At the r²SCAN level, Zn on Cd's site in zinc-blende CdTe in F-43m (neutral) (remark: a lower structure may have been missed; this charge state may not be the stable one) shows an on-site force constant of Zn (in any direction) of 4.4 eV/Å².
According to HSE06, a Zn-on-Ga substitution (Zn_Ga) in GaP (charge -1) has an on-site force constant of Zn (in any direction) of 7.8 eV/Å².
At the r²SCAN level, the Zn interstitial (Zn_i) in cubic In2O3 (charge +2) shows an on-site force constant of Zn (softest direction) of 8.3 eV/Å², an on-site force constant of Zn (intermediate direction) of 8.3 eV/Å² and an on-site force constant of Zn (stiffest direction) of 9.5 eV/Å².
According to r²SCAN, a Zn-on-Ga substitution (Zn_Ga) in GaSb (charge -1) has an on-site force constant of Zn (in any direction) of 6.1 eV/Å².
According to PBEsol, a Zn-on-Al substitution (Zn_Al) in α-Al2O3 (charge -1) has an on-site force constant of Zn (softest direction) of 8.8 eV/Å², an on-site force constant of Zn (intermediate direction) of 16.2 eV/Å² and an on-site force constant of Zn (stiffest direction) of 16.2 eV/Å².
At the PBEsol level, a Zn-on-Si substitution (Zn_Si) in 4H-SiC in No. 186 (4H polytype, hexagonal (h) Si site, charge -2) (remark: from a small supercell, whose images affect the defect strongly) shows an on-site force constant of Zn (softest direction) of 12.4 eV/Å², an on-site force constant of Zn (intermediate direction) of 13.0 eV/Å² and an on-site force constant of Zn (stiffest direction) of 13.0 eV/Å².
At the r²SCAN level, a Zn-on-Ge substitution (Zn_Ge) in zinc-blende GeSi (ordered model, charge -2) shows an on-site force constant of Zn (in any direction) of 9.6 eV/Å².